The reaction O-SiMe3* + Sn(NMe2)4 → O-Sn(NMe2)3* + SiMe3(NMe2) (inhibitor's displacement; following O-H* + SiMe3(NMe2) → O-SiMe3* + HNMe2; the grafted Si is bonded to one O of the surface) on α-cristobalite SiO2(101) with 4.9 single silanols per nm² (1.63 nm² cell) was studied in ωB97M-V//r2SCAN+rVV10 (remark: not checked against measurements; a lower path may exist), where its transition-state energy relative to the adsorbed state equals 2.20 eV, its ETS relative to separated reactants equals 0.95 eV and its Ea,rev (from adsorbed products) equals 1.12 eV.